First-principles data

When a Ga atom (bonded to 4 O; 2.21 Å from the defect) at an O vacancy holding one H (charge -1; as H on metal; the missing O was bonded to 3 In and 1 Ga; nearest metals Ga at 1.5 Å, Zn at 1.9 Å, Ga at 2.2 Å, Zn at 3.2 Å and Ga at 3.3 Å) in amorphous InGaZnO₄ is calculated with DFT (r2SCAN) (remark: such values missed their lab check; a learned potential made the glass; metals trap two of the electrons, and in HSE06 such forms are almost never as stable as charge +1), the NQCC C_Q for Ga-71 is 24.4 MHz and the EFG asymmetry parameter η is 0.64.